First-principles data

## Sb2Si3O9 (P63/m), scheme: MBD-FI, parts: layers
HSE06+TS (on r2SCAN+D4's structures) results
exfoliation energy in HSE06+TS: 40.09 meV/Å²

## Al8 Fe1 O28 Si7 (#1)
PBE0 results
formation energy: -2.9 eV/atom